- Na₂GeO₃ (Cm, No. 8): GW (G0W0 from PBEsol) computed max. energy gap near E_F 5.552 eV, computed E_gap (HOMO-LUMO) 5.552 eV
- α-CaB₂H₈ (Fddd, No. 70), neutral H vacancy defect (site 1 of 2), 44-atom supercell: DFT (LDA) net spin magnetisation per cell 1 μ_B, maximum site-projected spin moment 0.379 μ_B